Simulation summary

bare CoSi2(111), ending in a Si-Co-Si trilayer, O atom (bonded to O, and to Si of the surface; one of 2 alike) of intact adsorbed O2, coverage 0.91 per nm² by RPBE ΔSCF on r2SCAN+rVV10 geometries (remark: its lab check passed, but had no case like this; at best metastable, as a reacted form is lower; a bond of the surface opens) -> BE(O 1s) relative to the Fermi edge with single-line experimental calibration 530.76 eV
a-InGaZnO4 (6.9 OH/nm²), surface O atom (bonded to Mo of the adsorbate; 1.9 Å above the adsorbate-free surface's top heavy atom) beside reacted MoF6 (turned into F6MoO (with O from the slab, on In and Zn)), adsorbed at an areal density of 0.86/nm² by r2SCAN ΔSCF on r2SCAN+rVV10 geometries (remark: its lab check passed, but had no case like this; one small patch, and a learned potential made the glass; the surface is metastable, as it has a lower form; other products may be lower; less sure, as electrons probably drifted into a level that the hole pulls down) -> EB(O 1s) (adsorbate-free surface E_vac = 0, calibrated to one experimental line) 536.88 eV, O 1s core-level shift with respect to the substrate line 2.33 eV, screening component of the substrate-referenced oxygen 1s binding-energy shift 0.13 eV
pristine molybdenum (110) substrate, O atom (bonded to C, and to Mo of the surface) of intact adsorbed benzaldehyde, adsorbed at an areal density of 0.89/nm² by PBEsol ΔSCF on r2SCAN+rVV10 geometries (remark: its lab check passed, but had no case like this) -> BE(O 1s) relative to the Fermi edge with single-line experimental calibration 531.09 eV
bare RuAl(110), O atom (bonded to C and Si) of intact adsorbed Si(OEt)4, coverage 1.00 per nm² by PBEsol ΔSCF on r2SCAN+rVV10 geometries (remark: its lab check passed, but had no case like this; at best metastable, as a reacted form is lower) -> BE(O 1s) relative to the Fermi edge with single-line experimental calibration 531.84 eV
Ir(111) slab with a p(2×2) array of O adatoms in threefold fcc positions (¼ monolayer), surface O atom (bonded to 2 Si of the adsorbate; 1.8 Å above the adsorbate-free surface's top heavy atom) beside reacted Si2Cl6 (split into Cl2Si (on Ir and O), Cl3OSi (with O from the slab, on Ir) and Cl (on Ir)), adsorbed at an areal density of 0.98/nm² by r2SCAN ΔSCF on r2SCAN+rVV10 geometries (remark: its lab check passed, but had no case like this; other products may be lower) -> BE(O 1s) relative to the Fermi edge with single-line experimental calibration 531.83 eV
(-111)-oriented monoclinic ZrO2 after surface hydroxylation (4.5 × 10¹⁴ OH/cm² in bridging sites), surface O atom (bonded to 3 Zr, and to Zr of the adsorbate; 0.7 Å below the adsorbate-free surface's top heavy atom) beside the adsorbed product of the step (O)2Zr(C5H5)(NMe2)* + H2O → (O)2Zr(C5H5)(OH)* + HNMe2 (earlier: ZrCp(NMe2)3 binds at O-H and loses NMe2 as HNMe2, then the grafted group loses NMe2 as HNMe2 to another O-H), adsorbed at an areal density of 0.75/nm² by r2SCAN ΔSCF on r2SCAN+rVV10 geometries (remark: its lab check passed, but had no case like this; the product may have lower forms) -> EB(O 1s) (adsorbate-free surface E_vac = 0, calibrated to one experimental line) 534.66 eV, O 1s core-level shift with respect to the substrate line 0.00 eV, O 1s initial-state shift vs. the substrate line 0.04 eV, screening component of the substrate-referenced oxygen 1s binding-energy shift -0.04 eV
amorphous HfO2 with 6.7 F per nm², surface O atom (bonded to H and 3 Hf; 3.4 Å below the adsorbate-free surface's top heavy atom) beside reacted acetic acid (split into C2H3O2 (on Hf) and H (on O)), coverage 0.84 per nm² by r2SCAN ΔSCF on r2SCAN+rVV10 geometries (remark: its lab check passed, but had no case like this; one small patch, and a learned potential made the glass; the surface is metastable, as it has a lower form; other products may be lower) -> EB(O 1s) (adsorbate-free surface E_vac = 0, calibrated to one experimental line) 537.93 eV, O 1s core-level shift with respect to the substrate line 2.30 eV, O 1s initial-state shift vs. the substrate line 1.36 eV, screening component of the substrate-referenced oxygen 1s binding-energy shift 0.94 eV
(0001) surface of α-quartz (SiO2) with 9.7 geminal silanol groups per nm², surface O atom (bonded to H and Si, and to Al of the adsorbate; donating an H bond to O; 0.1 Å above the adsorbate-free surface's top heavy atom) beside intact adsorbed AlCl3, adsorbed at an areal density of 0.70/nm² by PBEsol ΔSCF on r2SCAN+rVV10 geometries (remark: its lab check passed, but had no case like this) -> EB(O 1s) (adsorbate-free surface E_vac = 0, calibrated to one experimental line) 539.40 eV, O 1s core-level shift with respect to the substrate line 1.42 eV
Hf0.5Zr0.5O2/SiO2 bilayer on (001) silicon, mean line of the regular O atoms inside the amorphous Hf0.5Zr0.5O2 in a stack by HSE06 ΔSCF (remark: one small model of the interface; includes this model's interface dipole) -> O 1s binding energy relative to the Si valence band maximum, calibrated to one experimental peak 530.52 eV
a-HfO2-coated a-SiO2, mean line of the regular O atoms inside the amorphous HfO2 in a stack by r2SCAN ΔSCF on HSE06 geometries (remark: one small model of the interface) -> O 1s core-electron binding energy (CEBE) relative to Ev of amorphous HfO2, after one-point calibration to experiment 528.27 eV
H/Ru(0001) (1 ML, fcc hollow), O atom (in C2H2F3O2; bonded to H and C) of reacted CF3COOH (turned into C2H2F3O2 (with H from the slab, on Ru)), adsorbed at an areal density of 0.99/nm² by RPBE ΔSCF on r2SCAN+rVV10 geometries (remark: its lab check passed, but had no case like this; other products may be lower) -> BE(O 1s) relative to the Fermi edge with single-line experimental calibration 533.05 eV
hydroxylated α-Al2O3(0001) (15.3 bridging OH/nm²), O atom (bonded to C; accepting 2 H bonds from O) of intact adsorbed CF3COOH, adsorbed at an areal density of 0.73/nm² by PBEsol ΔSCF on r2SCAN+rVV10 geometries (remark: its lab check passed, but had no case like this; partly dissociated, with a bond stretched by over 18%) -> EB(O 1s) (adsorbate-free surface E_vac = 0, calibrated to one experimental line) 536.73 eV, O 1s core-level shift with respect to the substrate line 2.39 eV
clean hexagonal La2O3(0001), O atom (in ClMoO2; bonded to Mo, and to La of the surface; one of 2 alike) of the adsorbed product of the step MoO2Cl2 → MoO2Cl* + Cl*, adsorbed at an areal density of 0.83/nm² by r2SCAN ΔSCF on r2SCAN+rVV10 geometries (remark: its lab check passed, but had no case like this; the product may have lower forms; a little less sure, as it converged slowly) -> EB(O 1s) (adsorbate-free surface E_vac = 0, calibrated to one experimental line) 534.32 eV
gaseous butylphosphonic acid (BuPO3H2), O atom (bonded to P), isolated molecule by HSE06 ΔSCF on r2SCAN+rVV10 geometries -> O 1s ionization potential (IP, relative to vacuum, aligned to one experimental line) 536.70 eV, oxygen 1s core-electron binding energy shift (ΔCEBE) from O bonded to 2 H in gaseous H2O -3.20 eV
Si0.5Ge0.5(100)-(2×1) with the dangling bond of every dimer atom saturated by one H, O atom (in C7H7O; bonded to C, and to Si of the surface) of reacted benzaldehyde (turned into C7H7O (with H from the slab, on Si)), adsorbed at an areal density of 0.82/nm² by r2SCAN ΔSCF on r2SCAN+rVV10 geometries (remark: its lab check passed, but had no case like this; one random arrangement of the alloy; other products may be lower) -> EB(O 1s) (adsorbate-free surface E_vac = 0, calibrated to one experimental line) 536.41 eV
gaseous isopropoxodimethylgallium (GaMe2(OiPr)), O atom (bonded to C and Ga), isolated molecule by HSE06 ΔSCF on r2SCAN+rVV10 geometries (remark: its lab check passed, but lacked some of these elements) -> O 1s ionization potential (IP, relative to vacuum, aligned to one experimental line) 536.39 eV, oxygen 1s core-electron binding energy shift (ΔCEBE) from O bonded to 2 H in gaseous H2O -3.51 eV